Computed values

Within r2SCAN+rVV10 with HSE06 band edges, a substitutional Te impurity at the As site (Te_As) in monoclinic Ba₃As₁₄ [P2₁/c] (Wyck. 4e, frac. coords 0.39 0.56 0.82, defect's lowest-energy growth limit) is found to have a defect formation energy ΔHD,q (q = +1, EF = EV) of 0.46 eV, a defect formation energy ΔHD,q (q = 0, EF = EV) of 1.58 eV and a defect formation energy ΔHD,q (q = -1, EF = EV) of 2.88 eV.
The (210) surface of CaScO(BO3) [Pnma] (ending in 3 O over OB, from the bulk band edges) was studied in r²SCAN, where its ionisation energy equals 6.06 eV.
Interstitial H in Si(CN2)2 [Pn-3m] (in the growth that favours it most) was studied in r2SCAN with HSE06 band edges (remark: The perfect crystal gains by a distortion that a defect or a carrier set off in another calculation, so it is probably unstable at 0 K, and these numbers are for the undistorted form), where its E_form (EF at midgap) equals 1.75 eV.
Within r2SCAN with HSE06 band edges, a vacant O site (Va_O) in orthorhombic BiSrO₂Br [Cmcm] (remark: further charges may be stable) is found to have a zero-phonon line (ZPL) for electron capture at q = +2 of 2.18 eV, a structural relaxation energy after a defect of charge +2 captures an electron of 1.14 eV, an average phonon energy for electron capture in charge state +2 of 28 meV, a lower bound on the HR factor for electron capture at charge +2 of 41.2, a classical CC-diagram barrier to nonradiative electron trapping by a defect of charge +2 of 0.24 eV and a vertical emission energy for radiative electron capture by the +2 state of 1.04 eV.
A random alloy of Sc0.733Mg0.267S [Fm-3m] was studied in r²SCAN, where its formation enthalpy equals -1.96 eV atom⁻¹.
F on S's site in sulvanite-type Cu3TaS4 [P-43m] was studied in r2SCAN with HSE06 band edges, where its no. of unpaired e⁻ (charge +1) equals 0.00, its no. of unpaired e⁻ (charge 0) equals 1 and its no. of unpaired e⁻ (charge -1) equals 0.00.
La and Mg on each other's sites in La4MgRu [F-43m] (charge: 0) was studied in r²SCAN, where its ΔE for site exchange of a nearby atom pair equals 0.70 eV.
The (0001) surface of YbB2 [P6/mmm] (ending in half a plane of Yb over 2 B) was studied in r²SCAN, where its direction-averaged surface stress (tensile positive) equals 2.7 N/m.
F on the O site (F_O) in trigonal SnB₂O₃F₂ [P31m] was studied in HSE06 (remark: further charges may be stable), where its transition level ε(+1/-1) measured from the VBM equals 4.51 eV and its transition level ε(+1/-1) measured down from the CBM equals 1.29 eV.
Within r²SCAN, the (210) surface of antiperovskite Ca3BiN [Pm-3m] (ending in half a plane of CaBi over Ca2N, from the bulk band edges) is found to have an electron affinity of 2.36 eV.
Within r2SCAN+rVV10, a (101) slab of orthorhombic TlKBr₄ [Pnna] (terminated by K over Br) is found to have an outward relaxation of surface K atoms relative to the slab center of -0.34 Å.
Within HSE06, N vacancy in h-BN [P63/mmc] is found to have a photoluminescence linewidth at room temperature for recombination of a valence-band hole with the defect in charge state 0 of 0.69 eV.
hexagonal zirconium diselenide (ZrSe₂) [P-6m2] (layer: kind 2 of 3) was studied in HSE06, where its computed monolayer bandgap Eg equals 1.52 eV.
The Nb_Si–Si_Nb double antisite in tetragonal pentaniobium trisilicide (Nb₅Si₃) [I4/mcm] (charge: 0) was studied in r²SCAN, where its ΔE for site exchange of a nearby atom pair equals 4.31 eV.
Within r²SCAN, the (10-11) surface of PtCuSn2 [P-3m1] (ending in half a plane of Pt over Sn) is found to have a work function Φ of 4.60 eV.
Within r²SCAN, a (100) slab of fluorite-type platinum dialuminide (terminated by a half-occupied layer of Pt over 2 Al) is found to have a work function Φ of 4.17 eV.
Within HSE06, O on N's site next to P on Si's site in beta-Si3N4 [P63/m] is found to have a spin magnetic moment in the +2 charge state of 0 Bohr magnetons, a spin magnetic moment in the 0 charge state of 0 Bohr magnetons and a spin magnetic moment in the -2 charge state of 0 Bohr magnetons.
A (101) slab of orthorhombic SrBa₂O₃ [Immm] (terminated by BaO over SrO) was studied in r²SCAN, where its surface energy σ equals 0.63 J/m2.
orthorhombic ordered ScSe₀.₇₅S₀.₂₅ [Cmmm] was studied in r²SCAN, where its volume equals 19.7 Å^3/atom.
The (110) surface of Na3SbO3 [I-43m] (ending in 2 Na over 2 O, from the bulk band edges) was studied in HSE06, where its electron affinity equals 0.38 eV.
A substitutional Al impurity at the Si site (Al_Si) in chalcopyrite-type BeSiP₂ was studied in r2SCAN with HSE06 band edges, where its transition level ε(0/-1) measured from the VBM equals 0.09 eV and its transition level ε(0/-1) measured down from the CBM equals 1.78 eV.
A (10-11) slab of trigonal CaCl₂·6H₂O [P321] (terminated by H over HO₂, from the bulk band edges) was studied in r2SCAN+rVV10, where its ionisation energy equals 7.47 eV.
A vacant O site (Va_O) in trigonal InGeO₃ [P-31m] was studied in r2SCAN with HSE06 band edges, where its no. of unpaired e⁻ (charge +2) equals 0.00, its no. of unpaired e⁻ (charge +1) equals 1 and its no. of unpaired e⁻ (charge 0) equals 0.00.
The H interstitial (Hᵢ) in tetragonal Zn₂OS [I-42d] (in the growth regime where the defect forms most readily) was studied in r2SCAN with HSE06 band edges (remark: further charges may be stable), where its E_form (EF at midgap) equals 0.83 eV.
Within r²SCAN, the (110) surface of Heusler Cu2HfAl [Fm-3m] (ending in Cu2HfAl over Cu2HfAl) is found to have a surface energy σ of 1.94 J/m2.
Within HSE06, a (110) slab of lithium gallosilicate bromide sodalite (Ga₃Li₄Si₃O₁₂Br) (terminated by a half-occupied layer of Li₂Br over O, from the bulk band edges) is found to have an ionisation energy of 8.59 eV.
Within r2SCAN with HSE06 band edges, a substitutional Al impurity at the Mg site (Al_Mg) in wurtzite-derived Mg₂PN₃ (in the growth regime where the defect forms most readily) (remark: further charges may be stable) is found to have a defect formation energy ΔHD,q (q = +1, EF = EV) of -1.67 eV.
Within PBE0, F on O's site next to N on O's site in cubic Y2O3 [Ia-3] is found to have a binding energy for (F_O-N_O)[+3] formed from F_O[+1] + N_O[+2] (isolated defects minus complex) of -0.48 eV, a binding energy for (F_O-N_O)[+1] formed from F_O[+1] + N_O[0] (isolated defects minus complex) of 0.08 eV, a binding energy for (F_O-N_O)[0] formed from F_O[+1] + N_O[-1] (isolated defects minus complex) of 0.40 eV and a binding energy for (F_O-N_O)[-2] formed from F_O[-1] + N_O[-1] (isolated defects minus complex) of -0.15 eV.
A (011) slab of orthorhombic iron(II,III) oxide (Fe₃O₄) [Imma] (terminated by Fe over 4 O) was studied in r²SCAN, where its work function Φ equals 5.01 eV. As measured, Fe3O4 (magnetite) has a work function of 4.05 eV (single crystal, 4.2 K, photothreshold, cleaved natural crystal, below Verwey transition, photoemission threshold).
Within r²SCAN, a (110) slab of orthorhombic Sn₅Rh₃La₂ [Ibam] (terminated by RhSn over 2 Sn) is found to have a work function Φ of 4.39 eV.
The Ca–vacancy complex (Ca_Al–Va_Al) in alpha-alumina was studied in HSE06 (remark: Ca_Al–v_Al(-4) may not be converged; Ca_Al–v_Al can rearrange into a lower defect; v_Al can rearrange into a lower defect), where its binding energy for Fermi energy at mid-gap (isolated defects minus complex) equals -0.78 eV and its binding energy for Fermi energy at the conduction band edge (isolated defects minus complex) equals -0.78 eV.
A substitutional Sn impurity at the Bi site (Sn_Bi) in eulytite-type bismuth germanate was studied in r2SCAN with HSE06 band edges, where its no. of unpaired e⁻ (charge +1) equals 0.00, its no. of unpaired e⁻ (charge 0) equals 1 and its no. of unpaired e⁻ (charge -1) equals 0.00.